DFT results

compound  space group  method  remark  result  experiment
AlGa2N3  I-4m2  PBEsol  -  G_Hill 110.1 GPa; Hill Young's modulus EH 277.4 GPa; C11 376.6 GPa; C12 53.30 GPa; C13 151.1 GPa  -
TiCoLi2O4  P-1  rigid-ion Morse (force field)  -  G_Hill 69.40 GPa; Hill Young's modulus EH 177.2 GPa; highest phonon frequency at q = 0 for the cell used in the calculation 777.3 1/cm; energy difference ΔE with respect to the C2/m ordered configuration -23.48 meV atom⁻¹  -
wurtzite InSb  P63mc  PBE  doubtful  G_Hill 17.92 GPa; Hill Young's modulus EH 46.20 GPa; C11 61.67 GPa; C12 28.50 GPa; C13 18.07 GPa; C33 75.82 GPa  InSb (F-43m): shear modulus 23 GPa (isotropic average); InSb (zincblende, F-43m): Young's modulus 61.9 GPa (isotropic polycrystal average)
HfSi3C4  P3m1  GFN1-xTB (tight binding)  doubtful: the cell is unstable against strain in DFT  G_Hill 38.48 GPa; Hill Young's modulus EH 107.0 GPa; C11 314.1 GPa; C12 102.1 GPa; C13 76.32 GPa; C33 323.3 GPa  -